Computed values

Task: estimate the r2SCAN meta-GGA result for trigonal BaPdRuO₆ (P312).
Answer: volume 14.9 Å³ per atom

Task: estimate the r2SCAN meta-GGA result for monoclinic Pd₆AuIn₂ (C2/m).
Answer: volume 16.3 Å³ per atom

Q: What does r2SCAN meta-GGA give for triclinic AgZn₄Ga₂ (P1)?
A: The volume is 16.8 Å³ per atom.

Q: What does r2SCAN+U give for monoclinic CaCuRhO₄ (C2/c)?
A: The volume is 11.7 Å³ per atom.